First-principles data

crystal, symmetry, case, theory, remark, result
interstitially incorporated Sn in amorphous Ta2O5, -, Fermi energy at midgap, HSE06 on r2SCAN geometries, not checked against measurements; a learned potential made the glass, q of the most stable charge state 2 e
extra Ge atom in H-free amorphous silicon oxycarbide with 9% C, -, Fermi energy at midgap, DD-PBE0 on r2SCAN geometries, not checked against measurements; the glass is a bond-switching model; no lower charge was tried, q of the most stable charge state 0.00 e
cubic germanium, Fd-3m, "substitutional Al on the Ge site at the 90° Shockley partial dislocation, Burgers vector 1/6⟨112⟩, line along ⟨110⟩, glide plane (111), core structure: glide set, with the single-period reconstruction, one defect per 16.1 Å of line", HSE06 on r2SCAN geometries, not checked against measurements; an electronic state is unsure, most stable charge state at the dislocation core with the Fermi level at mid-gap -1 e; most stable charge state in the bulk with the Fermi level at mid-gap -1 e
an extra Li atom in amorphous TeO2, -, Fermi level at mid-gap, r²SCAN, not checked against measurements; a learned potential made the glass, q of the most stable charge state 1 e
cubic silicon carbide, F-43m, "C-site O impurity at the Lomer edge dislocation with Si core, Burgers vector 1/2⟨110⟩, line along ⟨110⟩, glide plane (001), core structure: 5/7 ring, one defect per 12.3 Å of line", HSE06 on r2SCAN geometries, not checked against measurements; the crystal between the cell's cores is strongly sheared, "most stable charge state at the dislocation core with the Fermi level at mid-gap 2 e; most stable charge state in the bulk with the Fermi level at mid-gap 2 e; ε(+2/+1) − E_VBM,bulk at the core 1.62 eV; ε(+1/0) − E_VBM,bulk at the core 1.89 eV; ε(+2/+1) − E_VBM in the bulk 1.88 eV; ε(+1/0) − E_VBM in the bulk 2.18 eV"
an extra Ru atom in amorphous As2Se3, -, Fermi level at mid-gap, r²SCAN, this method missed its lab check; a learned potential made the glass; the guest binds to a flaw of the glass in some cells, q of the most stable charge state 0.00 e
interstitially incorporated Co in amorphous TeO2, -, Fermi energy at midgap, DD-PBE0 on r2SCAN geometries, not checked against measurements; a learned potential made the glass, q of the most stable charge state 2 e
cubic gallium antimonide, F-43m, "F_i at the 30° Ga-core Shockley partial, Burgers vector 1/6⟨112⟩, line along ⟨110⟩, glide plane (111), core structure: glide set, with its core atoms paired along the line, one defect per 17.3 Å of line", HSE06 on r2SCAN geometries, not checked against measurements; an electronic state is unsure, most stable charge state at the dislocation core with the Fermi level at mid-gap 1 e; most stable charge state in the bulk with the Fermi level at mid-gap -1 e; ε(+1/-1) − E_VBM in the bulk 0.14 eV
interstitially incorporated Zr in amorphous InGaZnO4, -, Fermi energy at midgap, DD-PBE0 on r2SCAN geometries, "not checked against measurements; a learned potential made the glass; the cell was lower at charge +3, which isn't counted", q of the most stable charge state 4 e
Si, Fd-3m, "interstitial Zr at the 30° Shockley partial, Burgers vector 1/6⟨112⟩, line along ⟨110⟩, glide plane (111), core structure: glide set, with its core atoms paired along the line, one defect per 15.4 Å of line", HSE06 on r2SCAN geometries, not checked against measurements, "most stable charge state at the dislocation core with the Fermi level at mid-gap 1 e; most stable charge state in the bulk with the Fermi level at mid-gap 1 e; ε(+2/+1) − E_VBM,bulk at the core 0.31 eV; ε(+1/0) − E_VBM,bulk at the core 0.71 eV; ε(+3/+2) − E_VBM in the bulk 0.01 eV; ε(+2/+1) − E_VBM in the bulk 0.16 eV"
cubic indium phosphide, F-43m, "P-site Ge in the core of the 90° P-core Shockley partial, Burgers vector 1/6⟨112⟩, line along ⟨110⟩, glide plane (111), core structure: glide set, with the double-period reconstruction, one defect per 16.7 Å of line", HSE06 on r2SCAN geometries, not checked against measurements, most stable charge state at the dislocation core with the Fermi level at mid-gap -1 e; most stable charge state in the bulk with the Fermi level at mid-gap -1 e; ε(0/-1) − E_VBM in the bulk 0.22 eV
interstitially incorporated Fe in amorphous Si3N4, -, Fermi energy at midgap, PBEsol on r2SCAN geometries, not checked against measurements; a learned potential made the glass; the guest binds to a flaw of the glass in some cells; charge or spin leaves the guest in some cells; this method may prefer other sites, q of the most stable charge state 0.00 e